First-principles data

| formula | space group | system | method | remark | result |
|---|---|---|---|---|---|
| MoSSe | Cm | Br substituting for S (site 1 of 4), 12.5% Br | PBE+D3(BJ) | doubtful | net spin moment of the cell 0.239 μB; largest spin moment on one atom 0.068 μB |
| CdI2-type MgI2 | - | two-dimensional (2D) nanosheet, number of layers: 2 | PBE+D3(BJ) | - | ionization energy 6.32 eV |
| SnGe9 | Cm, no. 8 | Va(Ge)[0] (site 8 of 9), 30 atoms per supercell | DFT (PBEsol) | doubtful: it relaxed to a cell whose proportions differ from the given one's by over 8% | density of states within about 0.4 eV of the Fermi level 0.234 states/eV per atom |
| Sn3GeO8 | Immm, no. 71 | Va(Sn)[0] (site 1 of 2), 24-atom supercell, elemental reference states | MACE-MPA-0 (machine-learned potential) | - | formation energy 11.34 eV |